DFT results

crystal & case & theory & remark & E(+1/0) − E_V, with E_V of InP [eV] & thermodynamic transition level (+1/0), energy below the conduction band edge of InP [eV] & trap energy E_T − E_V for the +1/0 transition, with respect to the a-Al2O3 valence band [eV] & CTL (+1/0) depth below the a-Al2O3 CBM [eV] \\
\hline
In_P point defect near the Al2O3/In-terminated InP(001) heterointerface & 1.1 Å into the InP from interface 2, the lower cation-terminated (001) face of InP against Al2O3, at a site bonded to 4 In & HSE & one site in one model; a metastable level; includes a wider rearrangement of the stack; this method missed its lab check & 0.80 & 0.52 & 2.10 & 3.33 \\